Simulation summary

## amorphous InGaZnO4, O atom (bonded to 2 In, 1 Ga and 1 Zn; 3.34 Å from the defect) at an O vacancy holding one H (charge +1; as H on metal; the missing O was bonded to 1 In, 1 Ga and 1 Zn; nearest metals Ga at 2.0 Å, In at 2.3 Å, Zn at 2.5 Å, Ga at 2.8 Å and Ga at 3.2 Å)
LAK on r2SCAN geometries results
remark: such values missed their lab check; a learned potential made the glass
C_Q(¹⁷O): -2.08 MHz